Y-substituted GaN in the layered hexagonal phase, kept flat, with Y at 16.7% cation-site occupancy, unstressed, disorder represented by a single Ga40Y8N48 quasirandom cell; r²SCAN+rVV10 (remark: not checked against measurements); energy relative to the wurtzite phase 358.5 meV per formula unit
B3-type GaN with Er at 50% cation-site occupancy, unstressed, disorder represented by a single Ga24Er24N48 quasirandom cell; PBEsol (remark: not checked against measurements); energy relative to the wurtzite phase 113.1 meV per formula unit
Mg-substituted ZnO in the layered hexagonal phase, kept flat, with Mg at 66.7% cation-site occupancy, unstressed, disorder represented by a single Mg32Zn16O48 quasirandom cell; HSE06 on r²SCAN+rVV10 geometries (remark: not checked against measurements); energy relative to the wurtzite phase -7.6 meV per formula unit
rock salt AlN with Mg on 16.7% of the cation sites and Si on 16.7% of the cation sites, stress-free, one quasi-random Al32Mg8Si8N48 cell; r²SCAN+rVV10 (remark: this method missed its lab check); energy relative to the wurtzite phase 319.4 meV per formula unit
layered hexagonal (held flat) Al0.75Sc0.25N with Si on 6.25% of the cation sites and compensating vacancies on 2.08% of the cation sites, stress-free, one quasi-random Al32Sc12Si3N48 cell; HSE06 on r²SCAN+rVV10 geometries (remark: not checked against measurements); energy relative to the wurtzite phase 134.9 meV per formula unit
Gd-substituted Al0.83Sc0.17N in the layered hexagonal phase, kept flat, with Gd at 4.17% cation-site occupancy, unstressed, disorder represented by a single Al38Sc8Gd2N48 quasirandom cell; LDA (remark: not checked against measurements); energy relative to the wurtzite phase 125.8 meV per formula unit
Ca-substituted ZnO in the layered hexagonal phase, kept flat, with Ca at 4.17% cation-site occupancy, unstressed, disorder represented by a single Zn46Ca2O48 quasirandom cell; r²SCAN+rVV10 (remark: not checked against measurements); energy relative to the wurtzite phase 100.4 meV per formula unit
magnesium and titanium co-doped Al0.67Sc0.33N, hexagonal BN-like polymorph with planarity enforced, 8.33% and 8.33% of cation sites respectively, unstressed, disorder represented by a single Al24Sc16Ti4Mg4N48 quasirandom cell; PBEsol (remark: not checked against measurements); energy relative to the wurtzite phase -8.1 meV per formula unit
B3-type GaN with B at 16.7% cation-site occupancy, unstressed, disorder represented by a single Ga40B8N48 quasirandom cell; LDA (remark: not checked against measurements); energy relative to the wurtzite phase 7.8 meV per formula unit
layered hexagonal (held flat) ZnO with Sr on 33.3% of the cation sites, stress-free, one quasi-random Zn32Sr16O48 cell; HSE06 on r²SCAN+rVV10 geometries (remark: not checked against measurements); energy relative to the wurtzite phase 129.3 meV per formula unit
layered hexagonal (held flat) Al0.75Sc0.25N with Ga on 50% of the cation sites, stress-free, one quasi-random Ga24Sc12Al12N48 cell; r²SCAN+rVV10 (remark: not checked against measurements); energy relative to the wurtzite phase 235.4 meV per formula unit
rock salt AlN with Y on 8.33% of the cation sites, stress-free, one quasi-random Al44Y4N48 cell; r²SCAN+rVV10 (remark: this method missed its lab check); energy relative to the wurtzite phase 342.9 meV per formula unit
Ga-substituted AlN in the layered hexagonal phase, kept flat, with Ga at 33.3% cation-site occupancy, unstressed, disorder represented by a single Al32Ga16N48 quasirandom cell; HSE06 on r²SCAN+rVV10 geometries (remark: not checked against measurements); energy relative to the wurtzite phase 346.9 meV per formula unit
In-substituted Al0.83Sc0.17N in the layered hexagonal phase, kept flat, with In at 12.5% cation-site occupancy, unstressed, disorder represented by a single Al34Sc8In6N48 quasirandom cell; PBEsol (remark: not checked against measurements); energy relative to the wurtzite phase 159.4 meV per formula unit
rocksalt AlN co-doped with 4.17% Ca on the cation sublattice and 4.17% O on the anion sublattice, unstressed, disorder represented by a single Al46Ca2N46O2 quasirandom cell; PBEsol (remark: the same calculation in r2SCAN+rVV10 missed its lab check); energy relative to the wurtzite phase 223.8 meV per formula unit
zinc blende GaN with Ca on 8.33% of the cation sites and Si on 8.33% of the cation sites, stress-free, one quasi-random Ga40Ca4Si4N48 cell; HSE06 on r²SCAN+rVV10 geometries (remark: not checked against measurements); energy relative to the wurtzite phase 0.2 meV per formula unit